PBEsol run on D022 Ga3Nb, uniaxial [001] strain of +1.6% (remark: without LO-TO splitting) finished: highest zone-center phonon frequency = 252 cm-1
r2SCAN run on GaAl4N5 (I4/m) finished: elastic constant C33 = 450.8 GPa, elastic constant C44 = 313.2 GPa, Poisson's ratio (Hill average) = 0.180, longitudinal speed of sound in a polycrystal = 10.80 km/s, transverse speed of sound in a polycrystal = 6.744 km/s, elastic Debye temperature = 1085 K
PET-MAD-S 1.6+D3(BJ) (machine-learned potential) run on AlGaTe3 (#9) finished: volume = 31 Å³/atom
r2SCAN-L run on AgC2Cs (#131) finished: volume = 30 Å³/atom
DD-RSH-CAM run on AsITe (#156) finished: calculated smallest direct gap = 1.463 eV
PBEsol run on Au2CsRbSe4Te2 (#5), uniaxial [100] strain of +1% (remark: without LO-TO splitting) finished: highest zone-center phonon frequency = 229 cm-1
SevenNet-0 (machine-learned potential) run on Ca2MgTe3 (#164) finished: bulk modulus = 42 GPa
PBEsol+D3(BJ) run on InGaP2 (P3m1) finished: volume = 23 Å³/atom
PBEsol run on Sn2GeSi2 (R-3m), +0.8% biaxial strain in the (0001) plane (remark: without LO-TO splitting) finished: highest zone-center phonon frequency = 385 cm-1
r2SCAN+D3(BJ) run on PtS3SeSn (#8) finished: calculated smallest direct gap = 1.372 eV
rVV10 run on Ge2SSe3 (P-3m1) finished: formation energy = -0.1 eV/atom
r2SCAN run on LiOSY (#129) finished: calculated smallest direct gap = 3.587 eV
PET-OMat-S (machine-learned potential) run on CdIn4SSb4 (#160) finished: shear modulus (Hill average) = 15.74 GPa, Young's modulus (Hill average) = 41.64 GPa, elastic constant C11 = 64.00 GPa, elastic constant C12 = 28.96 GPa, elastic constant C13 = 23.31 GPa, elastic constant C33 = 73.71 GPa
r2SCAN run on AlB3P2Sb2 (#35), 12 GPa finished: density of states within about 0.2 eV of the Fermi level = 0.035 states/eV per atom
vdW-DF-cx run on C2SiTi (#186), -4.5% (10-10) biaxial strain, out-of-plane dimension fixed finished: calculated band gap = 0.9 eV
r2SCAN run on Cu2InLaO4 (#164), biaxially strained by -1.5% in the (0001) plane finished: energy relative to the unstrained cell = 3.563 meV/atom, mean in-plane stress, positive in tension = -2.409 GPa
r2SCAN run on LiLu2RuO6 (P21/c) finished: lowest optical phonon at the zone centre (negative if imaginary) = 59.99 cm⁻¹
PET-OMAD-S (machine-learned potential) run on AsAuKRb (#40), 3 GPa finished: volume = 27 Å³/atom
HSE06 run on In2Sc3P3N2 (C2/m) finished: density of states within about 0.4 eV of the Fermi level = 0.115 states/eV per atom
PBEsol run on AsGa5P2Sb2 (#119) finished: shear modulus (Hill average) = 39.74 GPa, Young's modulus (Hill average) = 99.29 GPa, elastic constant C11 = 127.6 GPa, elastic constant C12 = 23.61 GPa, elastic constant C13 = 47.18 GPa
HSE06 run on Ta2VPt (P4/mmm) finished: density of states within about 0.2 eV of the Fermi level = 0.658 states/eV per atom, mean Fermi velocity = 4.742 10⁵ m/s
PBEsol run on Cd3K6O (#12) finished: density = 2.603 g/cm³, mean distance to the nearest neighbour = 2.643 Å, lattice constant b = 7.754 Å, lattice constant c = 7.168 Å, mean distance from the Cd site to its first shell of neighbours = 2.771 Å
PBEsol run on BaLaP2Pd2 (#164) finished: lowest optical phonon at the zone centre (negative if imaginary) = 69.00 cm⁻¹
PBEsol run on AlB2InP2Sb2 (#25) finished: bulk modulus = 80 GPa